Simulation summary

r²SCAN gives a neutral vacant Te site (site 1 of 2) in Cd₅Zn₃S₆Te₂ (space group R3m) (48-atom cell, from the pure elements) a formation energy of 0.89 eV.
r2SCANh predicts that a neutral Te self-interstitial in Ag₂Te₃Mo₃O₁₆ (space group C2) (24-atom cell) (remark: doubtful: differences from other cells or methods may come from unequal k-meshes, smearings or other settings) has a largest spin moment on one atom of 1.058 μB.